DFT results

cubic perovskite rubidium lead trichloride by HSE06 -> computed least direct gap 2.65 eV, computed band gap with spin-orbit coupling 1.33 eV, computed least direct gap with spin-orbit coupling 1.33 eV